First-principles data

Formula, System, Method, net IAO charge on the outer-sphere waters [e]
aqueous [Ce(C2H4NO2)2(H2O)5]⁺ ion, "tricapped trigonal prismatic, doublet, ligand bound by 2 amine N and 2 carboxyl O; ligand, in any protonation state: glycinate", ωB97M-V/SMD//B3LYP-D4 with 12 explicit outer waters, 0.16
In(C3H4N2)2(H2O)4³⁺ (aq), "octahedral, singlet, ligand bound by 2 ring N, protonated at ring N ×2; ligand, in any protonation state: pyrazole", ωB97M-V/SMD//B3LYP-D4 with 12 explicit outer waters, 0.71
Ga(C2H7NO)(H2O)4³⁺ (aq), "octahedral, singlet, ligand bound by 1 alcohol OH and 1 amine N, protonated at coordinated alcohol O; ligand, in any protonation state: ethanolamine", ωB97M-V/SMD//B3LYP-D4 with 12 explicit outer waters, 0.88
aqueous [CrCl6]³⁻ ion, "octahedral, spin multiplicity 4", ωB97M-V/SMD//B3LYP-D4 with 12 explicit outer waters, -0.66
[Au(NH3)(OH)(H2O)2]²⁺(aq), "sq. planar, 2S + 1 = 1", ωB97M-V/SMD//B3LYP-D4 with 12 explicit outer waters, 0.61
aqueous [GeF4(H2O)2], "octahedral, singlet", ωB97M-V/SMD//B3LYP-D4 with 12 explicit outer waters, 0.37
aqueous [In(C2H4NO2)(OH)(H2O)3]⁺ ion, "octahedral, singlet, ligand bound by 1 amine N and 1 carboxyl O; ligand, in any protonation state: glycinate", ωB97M-V/SMD//B3LYP-D4 with 12 explicit outer waters, 0.25
aqueous [TiOCl(H2O)4]⁺ ion, "octahedral structure, 2S + 1 = 1", ωB97M-V/SMD//B3LYP-D4 with 12 explicit outer waters, 0.55
[IrCl4(H2O)2]- (solvent: water), "octahedral structure, 2S + 1 = 1", ωB97M-V/SMD//B3LYP-D4 with 12 explicit outer waters, -0.02
[Si(C6H5O3)(OH)4]- (solvent: water), "trigonal bipyramidal, singlet, ligand bound by 1 phenolic O; ligand, in any protonation state: maltolate", ωB97M-V/SMD//B3LYP-D4 with 12 explicit outer waters, -0.40
aqueous [GaF2(H2O)4]⁺, "octahedral, singlet", ωB97M-V/SMD//B3LYP-D4 with 12 explicit outer waters, 0.51
aqueous [Ca(H2PO4)(H2O)7]⁺, "dodecahedral, singlet, ligand bound by 1 phosphoryl O, protonated at phosphoryl O ×2; ligand, in any protonation state: phosphate", ωB97M-V/SMD//B3LYP-D4 with 12 explicit outer waters, 0.32
[MoO(NH3)(OH)3(H2O)] in water, "oct., spin mult. 2", ωB97M-V/SMD//B3LYP-D4 with 12 explicit outer waters, -0.09
aqueous [Ce(HO2)2(OH)(H2O)3], "capped trigonal prismatic, doublet, ligand bound by 2 O and 1 OH, protonated at O and coordinated O; ligand, in any protonation state: peroxide", ωB97M-V/SMD//B3LYP-D4 with 12 explicit outer waters, -0.13
[CrO2F3(OH)]²⁻(aq), "octahedral structure, 2S + 1 = 1", ωB97M-V/SMD//B3LYP-D4 with 12 explicit outer waters, -0.32
aqueous [HfF3(OH)2(H2O)]⁻, "octahedral, singlet", ωB97M-V/SMD//B3LYP-D4 with 12 explicit outer waters, -0.23